First-principles data

crystal & space group & functional & result \\
\hline
Co4 Cu1 Hf1 & F$\bar{4}$3m & r2SCAN & mean Bader charge on hafnium atoms 1.61 e; mean Bader charge on cobalt atoms -0.36 e; mean Bader charge on copper atoms -0.16 e \\
Cu1 La2 Pt3 Sn4 & P$\bar{4}$m2 & r2SCAN & bare intraband plasma frequency ħω_p 4.70 eV; smallest principal value of unscreened ħω_p 3.94 eV; energy of the lowest-lying plasmon 12.92 eV; solar absorptivity of the opaque material 44 %; daylight transmittance of a 10 nm film 31 %; width of the photon-energy range with hyperbolic dispersion 0.00 eV \\
Pd1 Se3 Y4 & Cmmm & r2SCAN & R(450 nm) 30 %; R(550 nm) 30 %; R(633 nm) 31 %; R(650 nm) 30 % \\
Ge5 Ir3 Tb2 & Ibam & r2SCAN & abs. cross section per particle volume (small sphere in water, 400–700 nm) 12 μm²/μm³; abs. cross section per particle volume (small sphere in water, 700–1350 nm) 6.4 μm²/μm³ \\
Mo1 Nb1 O6 Sr2 & P2$_{1}$/c & r2SCAN+U & Pugh ratio (K/G) 2.07; longitudinal wave velocity 6.91 km s⁻¹; S-wave velocity V$_{S}$ 3.74 km s⁻¹; Debye velocity 4.18 km s⁻¹; characteristic Debye temperature Θ 527 K; minimum lattice contribution to the thermal conductivity 1.4 W m⁻¹ K⁻¹ \\
Ag2VF7 & C2/c & r2SCAN shifted to the HSE06 gap & 589 nm refractive index for polarization 30° off the c-axis 2.05; index of refraction for b-polarized light (589 nm) 2.42; refractive index at 589 nm in a direction 10° from the a axis 2.66 \\
Al1 Ga1 Nb1 Zn1 & I$\bar{4}$m2 & r2SCAN & interband ε$_{2}$ at 3 eV 21; interband ε$_{2}$ at 5 eV 20 \\
Ba3 Bi2 S1 Sr1 & Immm & r2SCAN+rVV10 & band gap pressure coefficient -36.8 meV/GPa; calculated dE_g/d ln V 1.17 eV; calculated direct-gap volume deformation potential a$_{V}$ 1.19 eV; B 31.8 GPa \\
Br2 Ce2 Si1 & R$\bar{3}$m & HSE06 & calculated E$_{g}$^dir 0.78 eV \\
Cs1 K1 O4 Sb2 & C2 & r2SCAN & heat of formation -1.62 eV/atom \\
Li4Ba2SrAs4 & Immm & r2SCAN & calculated E$_{g}$^dir 0.50 eV \\
Cs1 I6 La1 Mg1 & P312 & r2SCAN+rVV10 & magnitude of C$_{Q}$(La) 7.19 MHz; max. NQR freq. (La) 1.54 MHz; V$_{zz}$(Mg) -0.181 ×10²¹ V/m²; η$_{Q}$(Mg) 0.00; magnitude of C$_{Q}$(Mg) 0.871 MHz; max. NQR freq. (Mg) 0.261 MHz \\
Al3 La2 Pd4 & Cmce & r2SCAN & 5d-projected electron count per La site in the occupied bands 2.2; occupied La 5d band center relative to the Fermi level -2.62 eV; 4f-projected electron count per La site in the occupied bands 0.2; occupied La 4f band center relative to the Fermi level -2.21 eV; 4d-projected electron count per Pd site in the occupied bands 9.3; occupied Pd 4d band center relative to the Fermi level -3.61 eV \\
CaLaPt10 & Pmmm & r2SCAN & R(450 nm) 59 %; R(550 nm) 64 %; R(633 nm) 65 %; R(650 nm) 65 % \\
Sb5 Sn1 Y8 & I$\bar{4}$ & r2SCAN+rVV10 & ρλ figure of merit along the worst transport axis 45.5 ×10⁻¹⁶ Ω m²; current spin polarization 88 % \\
Ca2Ir3CuGe4 & P-4m2 & r2SCAN & D(E$_{F}$) with spin-orbit interaction 0.51 per eV per atom \\